Crystal & Method & Remark & n-type Schottky barrier height [eV] & p-type Schottky barrier height [eV] \\
\hline
niobium disilicide–aluminum arsenide (001) interface & r2SCAN with HSE06 band edges & this method failed a lab check: a barrier's change between two contacts on one III–V crystal; this method failed a lab check: a barrier's change between two nitrides or other such compounds on Si or Ge & 0.87 & 1.12 \\
rhombohedral cadmium cyanamide (11-20) with a cubic tantalum nitride (100) overlayer & r2SCAN+rVV10 with HSE06 band edges & this method failed a lab check: a barrier's change between two metals on one substrate & 1.62 & 1.98 \\